DFT results

formula & symmetry & case & theory & result \\
\hline
(010) monoclinic AlGaTe$_{3}$ surface & Cc, No. 9 & d$_{slab}$ = 12.6 Å & DFT-PBEsol & ionization potential (IP) 5.02 eV \\
(100) tetragonal IrCuLaGe$_{2}$ surface & I$\bar{4}$m2, No. 119 & d$_{slab}$ = 4.2 Å & rev-vdW-DF2 & theoretical band gap 0.00 eV \\